Calculated properties

According to r2SCAN, a freestanding 1.17-nm-thick (111)-oriented thin film of HfN (No. 225) (9-layer slab, Hf-terminated on both sides) (remark: magnetic here, unlike the bulk, perhaps spuriously; functionals differ widely on its moments) has a highest atom-resolved magnetic moment of 0.35 Bohr magnetons, a min. on-site moment μ_min (negative if antiparallel to μ_max) of -0.03 Bohr magnetons and a sum of local magnetic moments per 9-atom cell of 0.68 Bohr magnetons.

At the r2SCAN level, cleavage along a (111) plane doped with Nb at Rh sites in Rh (No. 225) (Nb areal density 4.0 nm⁻², i.e. 1 per 4 in-plane primitive cells, uncharged cell, interlayer spacing 2.19 Å at the cut) (remark: r2SCAN probably overstates the clean faces' magnetism) shows a largest local moment μ_max for a cleavage gap opened by 1.4 Å without relaxation of 0.43 Bohr magnetons, a largest local moment μ_max for a cleavage gap opened by 2.2 Å without relaxation of 0.52 Bohr magnetons and a largest local moment μ_max in the unrelaxed, widely separated halves of 0.49 Bohr magnetons.